Ga1 Na1 O4 Zn2 (space group No. 121)
functional: PBEsol
remark: without LO-TO splitting
highest Γ-point phonon frequency: 631 cm-1